HSE06 ΔSCF on r²SCAN geometries predicts that the metal atom (of those within 4 Å) whose 1s level changes most at an O vacancy (charge +2) in amorphous indium-gallium oxide (1:5 In:Ga) (remark: not checked against measurements; a learned potential made the glass; some sites aren't minima in HSE06; most sites include a lasting rearrangement of the glass) has a scatter (1σ) of the core-level In 3d binding-energy shift (over 6 sites where that is In) of 0.22 eV.